Task: estimate the r2SCAN result for AlN (space group F-43m) (in shear on (111) along [1-10], other stresses relaxed).
Answer: shear component of the Cauchy stress at an imposed shear strain of 35% 13.6 GPa

Q: What does r2SCAN give for the nearest metal to an H on metal at interstitial H (charge -1) in amorphous In-Ga-Zn-O (In:Ga:Zn = 2:1:1) (remark: such values missed their lab check, which had only other elements; a learned potential made the glass; some sites aren't minima in HSE06; some sites include a lasting rearrangement of the glass; most sites probably have a lower form)?
A: The average absolute ¹¹⁵In quadrupole coupling constant C_Q over 14 sites occupied by In is 239 MHz, the lowest absolute value of C_Q(¹¹⁵In) across 14 sites occupied by indium is 122 MHz, the highest absolute value of C_Q(¹¹⁵In) across 14 sites occupied by indium is 398 MHz, the ¹¹⁵In NQCC (C_Q) magnitude scatter (1σ, N = 14 In sites) is 82 MHz and the ¹¹⁵In NQCC magnitude abs(C_Q), averaged over the 10 sites where it is bonded to 5 O and 1 H is 238 MHz.

Q: What does HSE06 give for Ni incorporated on the Sn sublattice (Ni_Sn) in rutile tin dioxide (charge -2, spin 1, about D2h symmetry, nucleus: Sn with 6 O at 2.01 to 2.10 Å, 3.14 Å from the atom with the most spin, mean of 2 alike) (remark: the isotropic part lacks core polarization)?
A: The isotropic ¹¹⁹Sn hyperfine coupling constant A_iso is 31.7 MHz and the anisotropic part (A∥ − a)/2 of the ¹¹⁹Sn hyperfine interaction is 1.07 MHz.

Task: estimate the r2SCAN result for a Zn atom (neighbours O at 1.90, 1.92 and 2.04 Å; H at 1.76 Å; nearest metal In at 3.03 Å; 1.71 Å from the defect) at an O vacancy holding one H (charge +1; as H on metal; the missing O was bonded to 2 In and 2 Zn; nearest metals Zn at 1.7 Å, Zn at 1.8 Å, In at 2.5 Å, In at 2.7 Å and Zn at 3.6 Å) in amorphous In-Ga-Zn oxide (In:Ga:Zn = 3:1:1) (remark: not checked against measurements; a learned potential made the glass; without the cell's charged background, about 0.2 eV higher per unit of positive charge; with the core hole its sign may differ).
Answer: Zn 1s XPS binding energy shift (initial-state approximation) referenced to the mean of all Zn sites in the defect-free film 0.92 eV and initial-state Zn 1s core-level shift (CLS) from the same atom's binding energy in the pristine structure 0.80 eV

Task: estimate the LAK on r2SCAN geometries result for an O atom (bonded to 2 Ga and 1 Zn; 3.49 Å from the defect) at interstitial H (charge +1; as a hydroxyl; nearest metals Ga at 2.5 Å, Zn at 2.6 Å, Ga at 2.7 Å, In at 2.7 Å and In at 2.8 Å) in amorphous In-Ga-Zn oxide (In:Ga:Zn = 1:1:2) (remark: such values missed their lab check; a learned potential made the glass; includes a lasting rearrangement of the glass).
Answer: electric quadrupole coupling constant C_Q of the O-17 nucleus 5.02 MHz

Task: estimate the r2SCAN on HSE06 geometries result for the Fe-Au pair (Fe_i–Au_Si) in silicon-I (charge -1, spin 2, about Cs symmetry, nucleus: Si with 4 Si at 2.33 to 2.36 Å, 4.74 Å from the atom with the most spin, mean of 2 alike) (remark: the ground state is unsure; the isotropic part lacks core polarization).
Answer: ²⁹Si a_iso -13.0 MHz and anisotropic HF interaction constant b for ²⁹Si (defined by A∥ = a + 2b) -1.82 MHz

Q: What does HSE06 give for interstitial P (P_i) in zinc-blende indium phosphide (net spin 0 μB at charge +1 and 1 μB at charge 0) (remark: from an extrapolated curve; such values missed their lab check)?
A: The energy released on relaxing charge state 0 from the equilibrium geometry of charge state +1 to its own is 0.98 eV.

Task: estimate the LAK on r2SCAN geometries result for an O atom (bonded to 2 In and 1 Ga; 3.28 Å from the defect) at an O vacancy (charge 0; the missing O was bonded to 2 In, 1 Ga and 1 Zn; nearest metals Zn at 1.7 Å, Ga at 1.7 Å, In at 2.4 Å, In at 2.4 Å and Ga at 3.3 Å) in amorphous In-Ga-Zn-O (In:Ga:Zn = 4:1:1) (remark: such values missed their lab check; a learned potential made the glass).
Answer: electric quadrupole coupling constant C_Q of the O-17 nucleus 5.32 MHz

Q: What does RPBE//rev-vdW-DF2 give for the step c-[CH2CH2CH2CHCHCH](ad) → chd(ad) + H(ad) on the (100) facet of Rh (chd: 1,3-cyclohexadiene) (remark: not checked against measurements)?
A: The energy change of the surface reaction, each species adsorbed on its own is -0.16 eV.

Q: What does HSE06 give for Os incorporated on the Al sublattice (Os_Al) in α-aluminum oxide (space group R-3c) (charge -2, spin 1/2, about C1 symmetry, nucleus: O with 4 Al at 1.79 to 2.08 Å, 4.34 Å from the atom with the most spin) (remark: this charge is never the stable one)?
A: The principal component of A(¹⁷O) with the smallest absolute value is -6.96 MHz, the ¹⁷O principal hyperfine coupling constant (middle by magnitude) is -7.05 MHz, the oxygen-17 hyperfine interaction tensor eigenvalue farthest from zero is -8.52 MHz and the core correction A_1c to the ¹⁷O Fermi-contact hyperfine coupling is 0.19 MHz.

Q: What does HSE06 give for Mn on Si's site in Si2N2O (space group Cmc21) (charge 0, spin 3/2, about C1 symmetry, nucleus: N with 2 Si at 1.71 to 1.72 Å and 1 Mn at 1.82 Å, 1.82 Å from the atom with the most spin)?
A: The smallest-magnitude principal value of the ¹⁴N hyperfine tensor is -2.39 MHz, the ¹⁴N principal hyperfine coupling constant (middle by magnitude) is -5.44 MHz, the ¹⁴N hyperfine A-tensor eigenvalue with the largest absolute value is -8.94 MHz and the core-polarization contribution to the ¹⁴N isotropic hyperfine coupling constant is 0.21 MHz.

Task: estimate the TASK on r2SCAN geometries result for InAs (F-43m) with Ca on 1.56% of the In sites (2.8×10²⁰ cm⁻³) (periodic array of neutral dopants, at the undoped r2SCAN+rVV10 lattice, no spin-orbit coupling) (remark: the same calculation in HSE06 missed its lab check).
Answer: increase in the optical absorption threshold energy 0.284 eV, m*_opt (holes) 0.504 m₀ and bare plasma frequency ω_p 0.871 eV